As4SiSr4 (space group #137)
functional: r2SCAN+rVV10
mean Bader basin volume V_Bader of Sr: 20.5 Å³
mean Bader basin volume V_Bader of Si: 13.3 Å³
mean Bader basin volume V_Bader of As: 40.4 Å³

F5KLiPd (space group #15)
functional: DFT-r2SCAN
mean Bader basin volume V_Bader of K: 19.2 Å³
mean Bader basin volume V_Bader of Li: 3.3 Å³
mean Bader basin volume V_Bader of Pd: 12.2 Å³
mean Bader basin volume V_Bader of F: 16.2 Å³

Ca4PdAg2 (space group R-3m)
functional: DFT-r2SCAN
mean Bader basin volume V_Bader of Ca: 16.7 Å³
mean Bader basin volume V_Bader of Pd: 34.0 Å³
mean Bader basin volume V_Bader of Ag: 45.0 Å³

K2PbP2O7 (space group P-1)
functional: DFT-r2SCAN
mean Bader basin volume V_Bader of K: 18.9 Å³
mean Bader basin volume V_Bader of Pb: 22.4 Å³
mean Bader basin volume V_Bader of P: 2.9 Å³
mean Bader basin volume V_Bader of O: 16.2 Å³

Ba2RhSn6 (space group P-3m1)
functional: DFT-r2SCAN
mean Bader basin volume V_Bader of Ba: 27.4 Å³
mean Bader basin volume V_Bader of Rh: 22.7 Å³
mean Bader basin volume V_Bader of Sn: 29.7 Å³

As4Pd4Ti3 (space group #121)
functional: DFT-r2SCAN
mean Bader basin volume V_Bader of Ti: 10.6 Å³
mean Bader basin volume V_Bader of Pd: 20.2 Å³
mean Bader basin volume V_Bader of As: 22.8 Å³

Fe15ZnAl4 (space group P4/mmm)
functional: DFT-r2SCAN
mean Bader basin volume V_Bader of Fe: 13.3 Å³
mean Bader basin volume V_Bader of Zn: 12.2 Å³
mean Bader basin volume V_Bader of Al: 7.6 Å³

B2MnO5Sr (space group #61)
functional: r2SCAN+U
mean Bader basin volume V_Bader of Sr: 16.2 Å³
mean Bader basin volume V_Bader of Mn: 10.1 Å³
mean Bader basin volume V_Bader of B: 1.6 Å³
mean Bader basin volume V_Bader of O: 14.7 Å³

CaRhAs2 (space group Pnma)
functional: DFT-r2SCAN
mean Bader basin volume V_Bader of Ca: 13.6 Å³
mean Bader basin volume V_Bader of Rh: 17.8 Å³
mean Bader basin volume V_Bader of As: 24.8 Å³

BaPd3Ag2 (space group P6/mmm)
functional: DFT-r2SCAN
mean Bader basin volume V_Bader of Ba: 24.8 Å³
mean Bader basin volume V_Bader of Pd: 20.5 Å³
mean Bader basin volume V_Bader of Ag: 18.2 Å³

O6PbPuY (space group #163)
functional: r2SCAN+U
mean Bader basin volume V_Bader of Pb: 22.4 Å³
mean Bader basin volume V_Bader of Y: 13.1 Å³
mean Bader basin volume V_Bader of Pu: 13.2 Å³
mean Bader basin volume V_Bader of O: 16.0 Å³

Cr(O2)F4 (space group P-1)
functional: r2SCAN+rVV10
mean Bader basin volume V_Bader of Cr: 6.8 Å³
mean Bader basin volume V_Bader of O: 14.6 Å³
mean Bader basin volume V_Bader of F: 13.7 Å³

Cs3NO3 (space group #108)
functional: DFT-r2SCAN
mean Bader basin volume V_Bader of Cs: 37.4 Å³
mean Bader basin volume V_Bader of N: 13.7 Å³
mean Bader basin volume V_Bader of O: 18.3 Å³

K4PaPu3Te8 (space group #166)
functional: r2SCAN+rVV10
mean Bader basin volume V_Bader of K: 22.4 Å³
mean Bader basin volume V_Bader of Pa: 23.8 Å³
mean Bader basin volume V_Bader of Pu: 24.1 Å³
mean Bader basin volume V_Bader of Te: 50.2 Å³

BaS6Te3 (space group #36)
functional: r2SCAN+rVV10
mean Bader basin volume V_Bader of Ba: 27.1 Å³
mean Bader basin volume V_Bader of Te: 23.4 Å³
mean Bader basin volume V_Bader of S: 29.0 Å³

Cl6IrRb2Tl (space group #59)
functional: r2SCAN+rVV10
mean Bader basin volume V_Bader of Rb: 30.8 Å³
mean Bader basin volume V_Bader of Tl: 27.7 Å³
mean Bader basin volume V_Bader of Ir: 14.8 Å³
mean Bader basin volume V_Bader of Cl: 31.1 Å³